Relaxed structures from a DFT study of an O vacancy near the interface of amorphous Al2O3 on monolayer WSe2

They can include metastable forms and reference structures, such as a clean host or a free molecule. Learned potentials proposed many of the starting structures, and made any amorphous part.

A periodic cell (Al64H8O99Se32W16, charge +1, net moment 1 μB), relaxed in r2SCAN+rVV10:
219
Lattice="13.1978 0 0 0 11.4296 0 0 0 19.3007" pbc="T T T"
Se 0.63 0.874 1.635
Se 3.916 0.892 1.58
Se 7.232 0.905 1.592
Se 10.526 0.908 1.633
Se 2.257 3.739 1.593
Se 5.574 3.737 1.595
Se 8.866 3.764 1.643
Se 0.597 6.602 1.611
Se 3.918 6.579 1.557
Se 7.234 6.589 1.582
Se 2.259 9.461 1.567
Se 5.572 9.466 1.554
Se 8.882 9.471 1.59
Se 12.16 9.477 1.605
Se 12.146 3.786 1.677
Se 10.518 6.63 1.657
W 2.277 5.646 3.248
W 5.569 5.651 3.246
W 3.921 8.492 3.209
W 7.212 8.506 3.229
W 5.57 11.369 3.239
W 0.628 2.799 3.29
W 3.914 2.793 3.259
W 7.216 2.797 3.281
W 10.507 2.806 3.312
W 8.863 5.665 3.297
W 12.161 5.674 3.319
W 0.62 8.518 3.255
W 10.519 8.531 3.288
W 2.289 11.356 3.257
W 8.862 11.368 3.269
W 12.176 11.367 3.29
Se 0.649 0.885 4.93
Se 3.932 0.886 4.923
Se 7.204 0.882 4.932
Se 2.282 3.755 4.941
Se 5.557 3.754 4.931
Se 0.646 6.613 4.926
Se 3.923 6.604 4.899
Se 7.195 6.625 4.925
Se 2.302 9.435 4.895
Se 5.548 9.451 4.881
Se 8.832 9.453 4.911
Se 12.183 9.468 4.948
Se 10.508 0.881 4.953
Se 8.847 3.755 4.97
Se 12.175 3.753 4.976
Se 10.507 6.636 4.97
H 1.393 7.59 7.011
H 1.74 11.156 7.109
H 9.552 6.235 7.438
O 12.362 0.596 7.671
H 7.467 8.516 7.713
O 9.72 10.287 7.747
O 6.98 9.354 7.796
O 1.498 10.546 7.818
O 1.415 2.234 7.906
Al 10.64 0.427 8.022
O 9.462 5.429 7.953
O 1.322 7.638 7.978
O 6.867 6.103 8.138
O 4.223 7.484 8.086
O 9.106 1.137 8.245
O 6.634 0.461 8.341
O 11.652 3.222 8.347
O 7.073 3.376 8.326
O 12.047 5.997 8.338
O 12.141 8.98 8.333
O 4.288 1.909 8.401
Al 12.983 2.176 8.438
Al 8.048 10.887 8.363
O 4.388 4.706 8.523
Al 5.325 8.915 8.465
O 4.232 10.284 8.6
Al 13.017 10.568 8.576
Al 5.376 3.271 8.692
Al 12.863 7.398 8.711
Al 10.929 4.736 8.828
Al 7.945 4.945 8.812
Al 5.358 6.284 8.878
Al 5.06 0.392 8.986
Al 2.729 7.323 9.006
Al 10.577 9.462 9.036
Al 2.615 1.996 9.072
Al 8.246 2.319 9.13
Al 2.455 10.27 9.36
O 9.314 3.687 9.549
O 11.365 11.039 9.639
O 2.289 5.846 9.834
O 5.917 7.985 9.806
O 9.794 8.204 9.879
O 2.707 0.466 10.022
O 0.726 10.084 10.026
O 8.394 10.466 10.104
O 13.161 1.735 10.22
Al 3.574 4.61 10.165
O 2.876 8.649 10.195
O 2.468 3.18 10.42
O 5.306 3.331 10.527
O 0.086 7.425 10.471
O 4.902 5.877 10.643
O 5.104 0.574 10.735
O 7.732 1.717 10.685
O 7.598 5.005 10.674
O 10.648 5.498 10.661
Al 11.964 0.708 11.126
Al 0.993 5.98 11.098
Al 8.546 8.938 11.104
Al 9.239 4.423 11.231
O 0.052 4.458 11.26
Al 10.712 7.254 11.276
Al 8.572 0.262 11.441
Al 13.177 9.208 11.38
Al 6.109 1.791 11.537
Al 0.891 2.804 11.482
Al 5.747 7.636 11.482
Al 6.013 4.708 11.573
Al 3.52 0.558 11.663
O 10.254 0.91 11.67
O 11.455 8.863 11.734
O 9.093 7.44 11.975
Al 2.976 8.621 11.983
O 6.913 8.891 11.992
O 10.443 3.474 12.174
Al 11.723 4.736 12.181
O 12.638 10.838 12.249
O 3.617 10.304 12.389
O 2.021 6.208 12.46
O 9.074 10.071 12.508
O 7.073 0.32 12.58
O 1.9 0.948 12.569
O 6.426 6.322 12.633
O 4.378 7.763 12.619
O 1.305 8.854 12.551
O 12.593 1.863 12.653
O 6.596 3.241 12.662
O 11.664 6.487 12.662
O 4.34 1.841 12.802
O 1.8 3.433 13.044
O 4.507 4.723 13.03
Al 8.088 6.727 13.13
Al 10.843 10.007 13.088
Al 10.605 1.929 13.208
O 8.732 5.091 13.159
Al 0.34 0.492 13.474
Al 7.393 9.686 13.54
Al 2.612 5.087 13.68
O 8.733 2.166 13.784
O 12.237 4.349 13.845
Al 4.966 6.43 13.764
Al 2.747 1.917 13.9
Al 5.196 3.169 13.923
Al 7.94 3.732 13.881
O 10.836 0.089 14.076
Al 7.514 0.963 14.128
Al 3.97 10.334 14.112
Al 0.473 3.517 14.349
Al 11.809 7.096 14.288
O 7.855 8.027 14.33
Al 1.198 8.963 14.292
O 10.951 8.703 14.405
O 5.63 9.928 14.577
O 0.514 10.543 14.717
O 3.547 6.171 14.809
O 2.906 9.07 14.845
O 3.376 0.409 14.865
O 0.996 1.858 14.869
O 11.032 2.37 14.933
O 6.551 4.224 14.892
O 0.222 7.641 14.942
O 7.952 10.834 14.862
O 6.174 1.704 14.995
O 3.692 3.124 14.968
O 1.438 4.856 15.032
Al 11.235 4.107 15.337
O 5.821 6.896 15.43
O 11.08 6.026 15.51
Al 10.797 0.744 15.729
O 9.46 4.214 15.977
Al 7.487 7.501 15.994
Al 10.553 8.956 16.148
O 12.792 3.626 16.254
Al 4.366 6.369 16.329
Al 5.829 10.065 16.34
O 9.107 1.332 16.419
Al 0.256 10.597 16.549
Al 8.432 11.169 16.515
Al 3.281 0.457 16.634
O 12.354 0.588 16.569
Al 6.603 4.615 16.592
O 9.267 7.788 16.551
O 10.01 10.529 16.597
Al 0.457 1.921 16.721
Al 3.629 3.383 16.716
Al 0.9 4.785 16.694
Al 9.645 5.979 16.693
Al 3.058 8.925 16.663
Al 6.144 1.666 16.762
Al 0.207 7.795 16.77
O 7.74 5.926 16.867
O 12.155 9.041 16.901
O 4.154 10.332 16.94
O 4.819 4.734 16.993
O 1.37 9.163 16.998
O 1.596 0.468 17.098
Al 9.028 2.913 17.106
O 6.745 11.419 17.128
O 4.399 1.795 17.191
O 7.185 3.045 17.308
O 1.971 3.437 17.263
O 3.753 7.553 17.356
O 0.464 6.255 17.458
O 10.453 5.576 18.192
O 10.297 2.923 18.296
H 11.355 5.901 18.293
O 12.897 2.215 18.436
H 11.906 2.405 18.392
H 10.477 3.876 18.488
H 0.089 2.89 19.008

A periodic cell (Al64H8O99Se32W16), relaxed in r2SCAN+rVV10:
219
Lattice="13.1978 0 0 0 11.4296 0 0 0 19.3007" pbc="T T T"
Se 3.955 6.651 1.542
Se 5.605 9.536 1.536
Se 0.67 0.943 1.618
Se 3.95 0.962 1.566
Se 7.265 0.974 1.569
Se 10.562 0.974 1.608
Se 2.294 3.809 1.577
Se 5.608 3.808 1.576
Se 8.901 3.832 1.616
Se 0.637 6.673 1.591
Se 7.268 6.659 1.56
Se 10.554 6.697 1.624
Se 2.296 9.532 1.552
Se 8.916 9.539 1.566
Se 12.197 9.545 1.584
Se 12.185 3.853 1.65
W 5.606 0.009 3.221
W 8.897 0.008 3.245
W 3.951 2.863 3.244
W 2.314 5.715 3.232
W 5.606 5.721 3.229
W 0.656 8.587 3.238
W 3.957 8.563 3.195
W 7.247 8.576 3.208
W 2.324 11.426 3.245
W 12.21 0.006 3.269
W 0.663 2.868 3.272
W 7.252 2.866 3.258
W 10.543 2.873 3.286
W 8.9 5.734 3.272
W 12.195 5.743 3.292
W 10.554 8.597 3.264
Se 10.541 0.949 4.929
Se 0.678 0.954 4.915
Se 3.969 0.955 4.909
Se 7.242 0.952 4.911
Se 2.316 3.823 4.925
Se 5.596 3.823 4.913
Se 8.885 3.823 4.945
Se 0.678 6.682 4.906
Se 3.96 6.673 4.884
Se 7.235 6.694 4.905
Se 10.542 6.702 4.947
Se 2.336 9.505 4.882
Se 5.588 9.522 4.865
Se 8.868 9.524 4.888
Se 12.214 9.536 4.927
Se 12.206 3.822 4.952
H 1.407 7.614 7.029
H 1.706 11.208 7.153
H 9.552 6.239 7.442
O 12.343 0.577 7.675
H 7.449 8.456 7.76
O 6.973 9.305 7.8
O 9.709 10.259 7.766
O 1.481 10.543 7.817
O 1.41 2.194 7.906
O 9.46 5.428 7.947
Al 10.627 0.394 8.05
O 1.326 7.638 7.996
O 6.864 6.104 8.136
O 4.222 7.471 8.108
O 9.097 1.122 8.225
O 6.609 0.408 8.292
O 11.66 3.224 8.34
O 7.077 3.367 8.318
O 12.043 5.99 8.34
O 12.126 8.96 8.344
O 4.283 1.899 8.396
Al 12.974 2.158 8.441
Al 8.03 10.853 8.368
O 4.392 4.692 8.522
Al 5.32 8.9 8.492
O 4.218 10.266 8.598
Al 13.002 10.55 8.587
Al 5.379 3.257 8.698
Al 12.864 7.386 8.725
Al 10.924 4.73 8.838
Al 7.941 4.944 8.813
Al 5.357 6.269 8.892
Al 5.051 0.375 8.975
Al 2.729 7.311 9.033
Al 2.612 1.979 9.079
Al 8.27 2.325 9.117
Al 10.562 9.434 9.063
Al 2.444 10.255 9.363
O 9.323 3.691 9.544
O 11.354 11.017 9.647
O 2.291 5.822 9.834
O 5.919 7.978 9.834
O 9.764 8.187 9.906
O 2.702 0.448 10.026
O 0.719 10.057 10.026
O 8.365 10.448 10.107
O 13.152 1.711 10.215
Al 3.581 4.586 10.176
O 2.88 8.645 10.211
O 2.458 3.164 10.418
O 5.294 3.323 10.523
O 0.103 7.406 10.475
O 7.735 1.705 10.645
O 4.899 5.862 10.645
O 5.101 0.57 10.719
O 7.587 4.99 10.66
O 10.634 5.496 10.665
Al 11.959 0.694 11.14
Al 0.99 5.949 11.096
Al 8.521 8.935 11.145
O 0.037 4.433 11.248
Al 9.224 4.421 11.248
Al 10.68 7.241 11.304
Al 8.561 0.248 11.445
Al 13.179 9.184 11.391
Al 6.129 1.769 11.534
Al 0.88 2.778 11.491
Al 5.749 7.623 11.511
Al 6.01 4.694 11.584
Al 3.528 0.542 11.672
O 10.247 0.905 11.659
O 11.455 8.841 11.733
O 9.069 7.431 12.016
Al 2.993 8.633 12.002
O 6.895 8.89 12.037
O 10.441 3.456 12.162
Al 11.716 4.719 12.181
O 12.641 10.818 12.242
O 3.64 10.297 12.412
O 7.051 0.372 12.544
O 2.002 6.159 12.461
O 9.08 10.073 12.495
O 1.893 0.921 12.57
O 12.594 1.844 12.645
O 6.601 3.231 12.648
O 6.426 6.303 12.637
O 4.368 7.733 12.627
O 1.313 8.835 12.556
O 11.655 6.468 12.669
O 4.324 1.825 12.797
O 1.782 3.403 13.044
O 4.504 4.696 13.019
O 8.729 5.067 13.133
Al 10.829 9.988 13.093
Al 10.589 1.911 13.211
Al 8.078 6.708 13.19
Al 0.332 0.467 13.48
Al 7.332 9.611 13.638
Al 2.599 5.05 13.681
O 8.733 2.152 13.769
O 12.224 4.318 13.84
Al 4.961 6.391 13.782
Al 2.743 1.887 13.904
Al 5.199 3.144 13.919
Al 7.948 3.719 13.896
O 10.857 0.079 14.064
Al 7.504 0.951 14.11
Al 4.007 10.318 14.146
Al 11.8 7.076 14.298
Al 1.207 8.94 14.3
Al 0.455 3.486 14.351
O 7.841 7.988 14.39
O 10.955 8.688 14.408
O 5.652 9.909 14.605
O 0.513 10.517 14.715
O 3.509 6.144 14.792
O 2.915 9.048 14.842
O 7.988 10.841 14.806
O 3.371 0.388 14.873
O 0.981 1.83 14.868
O 11.016 2.348 14.938
O 6.546 4.215 14.871
O 0.219 7.619 14.944
O 6.159 1.711 14.957
O 3.677 3.111 14.956
O 1.416 4.825 15.031
Al 11.211 4.088 15.332
O 5.794 6.796 15.422
O 11.066 5.99 15.5
Al 10.768 0.711 15.733
O 9.409 4.197 15.924
Al 7.412 7.64 16.139
Al 10.554 8.944 16.16
O 12.773 3.602 16.252
Al 4.328 6.331 16.315
O 9.068 1.292 16.401
Al 5.913 9.878 16.453
Al 0.252 10.575 16.545
Al 8.386 11.105 16.498
Al 3.296 0.404 16.645
O 12.346 0.564 16.562
Al 6.581 4.655 16.561
O 9.314 7.772 16.583
O 10.005 10.523 16.576
Al 6.129 1.648 16.728
Al 0.449 1.893 16.72
Al 3.611 3.351 16.708
Al 0.879 4.762 16.69
Al 9.6 5.98 16.677
Al 3.064 8.894 16.662
Al 0.207 7.778 16.771
O 7.721 5.952 16.89
O 12.164 9.036 16.905
O 4.788 4.702 16.989
O 1.371 9.142 16.991
O 4.16 10.28 16.95
O 6.718 0.002 17.107
O 1.595 0.445 17.099
Al 8.981 2.887 17.057
O 4.382 1.772 17.181
O 7.152 3.053 17.272
O 1.947 3.41 17.262
O 3.663 7.477 17.355
O 0.428 6.229 17.459
O 10.438 5.53 18.164
H 11.348 5.844 18.222
O 10.254 2.91 18.251
O 12.848 2.195 18.428
H 11.856 2.382 18.351
H 10.437 3.869 18.426
H 0.016 2.905 18.974

A periodic cell (Al64H8O99Se32W16), relaxed in r2SCAN+rVV10:
219
Lattice="13.1978 0 0 0 11.4296 0 0 0 19.3007" pbc="T T T"
Se 0.567 0.821 1.628
Se 3.852 0.837 1.585
Se 7.164 0.85 1.593
Se 10.461 0.855 1.625
Se 2.195 3.688 1.594
Se 5.508 3.685 1.596
Se 8.801 3.708 1.633
Se 0.534 6.547 1.603
Se 3.853 6.528 1.562
Se 7.165 6.539 1.582
Se 10.45 6.575 1.645
Se 2.196 9.404 1.575
Se 5.506 9.412 1.56
Se 8.814 9.418 1.587
Se 12.096 9.421 1.601
Se 12.082 3.731 1.67
W 5.503 5.598 3.249
W 3.858 8.436 3.219
W 7.148 8.454 3.232
W 5.505 11.315 3.245
W 0.563 2.745 3.286
W 3.85 2.74 3.261
W 7.153 2.744 3.279
W 10.443 2.753 3.304
W 2.206 5.596 3.251
W 8.797 5.61 3.291
W 12.098 5.622 3.309
W 0.551 8.454 3.256
W 10.452 8.477 3.282
W 2.222 11.303 3.261
W 8.799 11.316 3.268
W 12.113 11.313 3.283
Se 0.581 0.833 4.926
Se 3.866 0.833 4.928
Se 7.143 0.831 4.932
Se 10.449 0.831 4.946
Se 2.214 3.703 4.94
Se 5.494 3.7 4.932
Se 3.855 6.547 4.906
Se 0.571 6.553 4.935
Se 7.133 6.57 4.925
Se 2.23 9.377 4.897
Se 5.488 9.398 4.89
Se 8.773 9.402 4.912
Se 12.115 9.413 4.943
Se 8.786 3.703 4.966
Se 12.109 3.702 4.968
Se 10.443 6.581 4.96
H 1.454 8.154 7.13
H 1.732 11.213 7.152
H 9.57 6.262 7.442
O 12.362 0.61 7.676
H 7.472 8.492 7.757
O 6.995 9.34 7.802
O 9.728 10.282 7.76
O 1.502 10.55 7.818
O 1.43 2.206 7.901
Al 10.644 0.418 8.033
O 9.481 5.454 7.952
O 1.354 7.693 7.976
O 6.888 6.136 8.144
O 4.249 7.506 8.096
O 9.118 1.149 8.225
O 6.632 0.439 8.3
O 11.689 3.264 8.347
O 7.1 3.397 8.317
O 12.063 6.028 8.341
O 12.155 8.999 8.338
O 4.306 1.929 8.393
Al 12.995 2.189 8.441
Al 8.052 10.883 8.37
O 4.414 4.723 8.516
Al 5.342 8.933 8.489
O 4.237 10.298 8.597
Al 13.02 10.591 8.602
Al 5.402 3.287 8.698
Al 12.893 7.423 8.71
Al 10.948 4.766 8.841
Al 7.963 4.972 8.817
Al 5.378 6.302 8.892
Al 5.072 0.406 8.977
Al 2.753 7.352 9.013
Al 2.635 2.011 9.074
Al 8.293 2.353 9.117
Al 10.586 9.463 9.057
Al 2.469 10.287 9.375
O 9.346 3.718 9.547
O 11.377 11.045 9.644
O 2.293 5.863 9.798
O 5.934 8.007 9.833
O 9.795 8.215 9.904
O 2.728 0.483 10.026
O 0.745 10.096 10.034
O 8.396 10.477 10.107
O 13.177 1.739 10.213
Al 3.587 4.631 10.158
O 2.907 8.674 10.209
O 2.476 3.203 10.406
O 5.324 3.345 10.52
O 0.119 7.44 10.467
O 7.761 1.732 10.646
O 4.908 5.887 10.641
O 5.125 0.596 10.72
O 7.609 5.019 10.662
O 10.658 5.524 10.666
Al 11.983 0.725 11.141
Al 1.009 5.983 11.082
Al 8.555 8.964 11.145
Al 9.247 4.449 11.248
O 0.06 4.465 11.244
Al 10.712 7.271 11.301
Al 8.587 0.278 11.445
Al 0.005 9.214 11.393
Al 6.154 1.799 11.53
Al 0.902 2.811 11.486
Al 5.777 7.66 11.513
Al 6.026 4.721 11.581
Al 3.554 0.571 11.674
O 10.273 0.934 11.661
O 11.48 8.872 11.735
O 9.1 7.46 12.014
Al 3.018 8.657 12
O 6.926 8.922 12.034
O 10.466 3.485 12.162
Al 11.74 4.748 12.18
O 12.666 10.849 12.244
O 2.043 6.181 12.434
O 3.664 10.324 12.409
O 7.078 0.4 12.544
O 9.107 10.103 12.497
O 1.922 0.948 12.569
O 12.624 1.876 12.642
O 6.627 3.259 12.647
O 6.452 6.335 12.63
O 4.396 7.765 12.628
O 1.338 8.86 12.555
O 11.688 6.5 12.665
O 4.351 1.855 12.795
O 1.81 3.433 13.037
O 4.535 4.724 13.02
O 8.755 5.097 13.132
Al 10.857 10.021 13.095
Al 10.614 1.942 13.213
Al 8.104 6.737 13.185
Al 0.361 0.499 13.478
Al 7.365 9.643 13.635
Al 2.629 5.08 13.671
O 8.76 2.182 13.77
O 12.251 4.348 13.837
Al 4.99 6.421 13.78
Al 2.772 1.917 13.902
Al 5.228 3.172 13.919
Al 7.973 3.747 13.891
O 10.885 0.112 14.066
Al 7.531 0.981 14.11
Al 4.038 10.346 14.143
Al 0.484 3.517 14.345
Al 11.83 7.109 14.294
Al 1.236 8.973 14.3
O 7.87 8.018 14.385
O 10.985 8.721 14.408
O 5.684 9.939 14.602
O 0.542 10.55 14.713
O 3.536 6.175 14.787
O 2.945 9.078 14.839
O 8.018 10.872 14.807
O 3.402 0.417 14.87
O 1.012 1.861 14.864
O 11.046 2.38 14.938
O 6.576 4.244 14.87
O 0.249 7.651 14.941
O 6.187 1.74 14.958
O 3.705 3.14 14.953
O 1.444 4.858 15.02
Al 11.242 4.12 15.332
O 5.823 6.826 15.418
O 11.096 6.021 15.493
Al 10.8 0.744 15.735
O 9.444 4.228 15.93
Al 7.444 7.671 16.135
O 12.805 3.633 16.249
Al 10.586 8.975 16.159
Al 4.358 6.361 16.311
O 9.101 1.325 16.404
Al 5.945 9.908 16.45
Al 0.284 10.608 16.544
Al 8.419 11.137 16.498
Al 3.329 0.434 16.642
O 12.379 0.599 16.564
Al 6.613 4.685 16.56
O 9.345 7.803 16.581
O 10.037 10.555 16.577
Al 6.161 1.679 16.729
Al 0.484 1.926 16.715
Al 3.644 3.382 16.706
Al 0.912 4.795 16.682
Al 9.634 6.011 16.674
Al 3.095 8.924 16.66
Al 0.239 7.811 16.768
O 7.753 5.983 16.886
O 12.196 9.069 16.903
O 4.192 10.309 16.947
O 4.82 4.733 16.985
O 1.403 9.175 16.987
O 6.749 0.031 17.106
O 1.629 0.477 17.095
Al 9.015 2.918 17.064
O 4.413 1.802 17.181
O 7.184 3.083 17.273
O 1.981 3.445 17.255
O 3.694 7.505 17.351
O 0.463 6.261 17.452
O 10.483 5.559 18.152
H 11.392 5.877 18.212
O 10.287 2.936 18.261
O 12.906 2.227 18.431
H 11.916 2.416 18.368
H 10.473 3.894 18.433
H 0.091 2.922 18.984

A periodic cell (Al64H8O99Se32W16, charge +1, net moment 1 μB), relaxed in r2SCAN+rVV10:
219
Lattice="13.1978 0 0 0 11.4296 0 0 0 19.3007" pbc="T T T"
Se 0.57 0.786 1.64
Se 3.858 0.801 1.594
Se 7.172 0.815 1.608
Se 10.467 0.821 1.643
Se 5.516 3.648 1.608
Se 2.2 3.651 1.604
Se 0.536 6.51 1.616
Se 3.858 6.491 1.571
Se 7.173 6.503 1.596
Se 2.2 9.367 1.584
Se 5.513 9.376 1.572
Se 8.821 9.384 1.603
Se 12.101 9.386 1.615
Se 8.807 3.674 1.652
Se 12.086 3.697 1.688
Se 10.456 6.541 1.669
W 3.863 8.399 3.226
W 7.154 8.418 3.245
W 0.569 2.71 3.298
W 3.856 2.704 3.271
W 7.158 2.709 3.295
W 10.448 2.719 3.322
W 2.212 5.56 3.26
W 5.508 5.563 3.26
W 8.802 5.575 3.309
W 12.106 5.587 3.327
W 0.557 8.418 3.267
W 10.459 8.443 3.298
W 2.228 11.268 3.268
W 5.511 11.279 3.256
W 8.805 11.28 3.284
W 12.119 11.278 3.298
Se 0.591 0.798 4.936
Se 3.871 0.798 4.936
Se 7.147 0.794 4.946
Se 5.497 3.665 4.944
Se 0.58 6.517 4.947
Se 3.86 6.511 4.915
Se 7.136 6.534 4.938
Se 2.237 9.342 4.905
Se 5.49 9.361 4.899
Se 8.778 9.365 4.926
Se 10.455 0.797 4.962
Se 2.221 3.668 4.95
Se 8.79 3.668 4.983
Se 12.118 3.666 4.984
Se 10.45 6.547 4.976
Se 12.123 9.378 4.956
H 1.442 8.154 7.112
H 1.751 11.179 7.122
H 9.562 6.255 7.438
O 12.374 0.623 7.671
H 7.483 8.544 7.706
O 9.732 10.303 7.741
O 6.994 9.381 7.797
O 1.511 10.55 7.815
O 1.429 2.235 7.9
Al 10.65 0.443 8.004
O 9.476 5.452 7.957
O 1.344 7.694 7.96
O 6.882 6.125 8.141
O 4.243 7.512 8.075
O 9.122 1.157 8.241
O 6.651 0.485 8.347
O 7.089 3.397 8.322
O 12.062 6.029 8.338
O 12.163 9.012 8.324
O 4.304 1.932 8.397
Al 12.996 2.201 8.437
O 11.675 3.257 8.35
Al 8.064 10.909 8.363
O 4.401 4.728 8.516
Al 5.34 8.939 8.461
O 4.246 10.308 8.599
Al 13.028 10.603 8.589
Al 5.392 3.294 8.691
Al 12.886 7.43 8.694
Al 10.947 4.767 8.829
Al 7.959 4.964 8.813
Al 5.371 6.309 8.876
Al 5.075 0.415 8.986
Al 2.746 7.358 8.987
Al 10.595 9.482 9.029
Al 2.632 2.02 9.068
Al 8.261 2.339 9.127
Al 2.472 10.294 9.369
O 9.328 3.707 9.548
O 11.381 11.06 9.635
O 2.282 5.88 9.796
O 5.925 8.004 9.804
O 9.817 8.225 9.875
O 2.725 0.493 10.021
O 0.744 10.115 10.032
Al 3.569 4.649 10.144
O 8.416 10.487 10.102
O 13.177 1.756 10.217
O 2.897 8.672 10.193
O 2.478 3.213 10.407
O 5.33 3.345 10.522
O 0.095 7.452 10.462
O 4.902 5.894 10.637
O 5.122 0.592 10.735
O 7.751 1.736 10.683
O 7.61 5.026 10.673
O 10.664 5.519 10.659
Al 11.98 0.731 11.125
Al 1.003 6.006 11.083
Al 8.571 8.96 11.102
Al 9.252 4.444 11.229
O 0.066 4.482 11.254
Al 10.735 7.277 11.271
Al 8.591 0.282 11.439
Al 13.193 9.23 11.38
Al 6.128 1.815 11.53
Al 0.905 2.829 11.477
Al 5.766 7.665 11.482
Al 6.021 4.727 11.567
Al 3.539 0.579 11.663
O 10.272 0.932 11.669
O 11.472 8.887 11.734
O 9.114 7.461 11.972
Al 2.993 8.638 11.98
O 6.935 8.915 11.986
O 10.458 3.496 12.172
Al 11.738 4.758 12.177
O 12.654 10.861 12.249
O 2.052 6.222 12.432
O 3.632 10.324 12.386
O 1.321 8.871 12.548
O 9.095 10.093 12.507
O 7.093 0.337 12.579
O 1.919 0.969 12.567
O 12.613 1.887 12.649
O 6.443 6.346 12.623
O 4.398 7.787 12.618
O 6.614 3.261 12.66
O 11.688 6.511 12.656
O 4.356 1.863 12.798
O 1.818 3.455 13.036
O 4.529 4.744 13.027
Al 8.105 6.749 13.123
Al 10.863 10.032 13.087
Al 10.621 1.952 13.207
O 8.749 5.113 13.155
Al 0.359 0.515 13.471
Al 7.413 9.712 13.535
Al 2.632 5.11 13.668
O 8.751 2.188 13.783
O 12.255 4.371 13.841
Al 4.987 6.451 13.759
Al 2.766 1.939 13.896
Al 5.215 3.189 13.92
Al 7.956 3.753 13.875
O 10.855 0.114 14.076
Al 7.533 0.984 14.126
Al 3.989 10.355 14.108
Al 0.492 3.54 14.343
Al 11.829 7.12 14.283
O 7.873 8.05 14.323
Al 1.216 8.988 14.29
O 10.972 8.727 14.402
O 5.65 9.951 14.57
O 0.533 10.567 14.714
O 3.565 6.194 14.8
O 2.926 9.092 14.84
O 3.396 0.431 14.861
O 1.016 1.882 14.864
O 11.052 2.394 14.931
O 6.571 4.245 14.888
O 0.242 7.665 14.937
O 7.972 10.856 14.862
O 6.192 1.725 14.992
O 3.711 3.146 14.963
O 1.455 4.881 15.021
Al 11.255 4.13 15.335
O 5.84 6.916 15.423
O 11.099 6.049 15.501
Al 10.818 0.769 15.729
O 9.482 4.237 15.977
Al 7.507 7.523 15.988
Al 10.574 8.98 16.146
O 12.814 3.649 16.249
Al 4.384 6.39 16.322
Al 5.852 10.089 16.333
O 9.127 1.355 16.417
O 9.287 7.811 16.545
Al 0.277 10.622 16.546
Al 8.454 11.193 16.514
Al 3.304 0.479 16.63
O 12.377 0.614 16.567
Al 6.624 4.638 16.588
O 10.031 10.553 16.596
Al 0.482 1.946 16.716
Al 3.651 3.406 16.712
Al 0.922 4.81 16.685
Al 9.666 6.002 16.687
Al 3.079 8.947 16.659
Al 6.166 1.689 16.761
Al 0.228 7.82 16.766
O 7.761 5.949 16.861
O 12.177 9.066 16.898
O 4.176 10.353 16.935
O 4.84 4.757 16.988
O 1.391 9.187 16.993
O 6.766 0.012 17.126
O 1.618 0.492 17.092
Al 9.05 2.936 17.107
O 4.42 1.817 17.189
O 7.205 3.068 17.307
O 1.993 3.463 17.255
O 3.772 7.573 17.35
O 0.488 6.28 17.451
O 10.483 5.598 18.179
O 10.318 2.943 18.298
H 11.382 5.93 18.287
O 12.939 2.236 18.436
H 11.951 2.427 18.404
H 10.502 3.895 18.488
H 0.145 2.897 19.016
